First-principles data

Calculations on BaSi2-type barium digermanide (temperature: 900, doping: 20) with r2SCAN yield a complexity factor N_v*K* at a hole doping level of 10²⁰ cm⁻³ and T = 900 K of 0.8, a peak thermoelectric power factor (PF) for holes at 900 K with a constant relaxation time of 10 fs of 18.6 μW/(cm K²), a maximum p-type power factor along the best axis at 900 K (τ = 10 fs) of 41.1 μW/(cm K²), a p-type PF_best/PF_worst at 900 K and the optimal doping for the best axis of 7.1 and a dual-sign Seebeck coefficient at 900 K of 135 μV/K.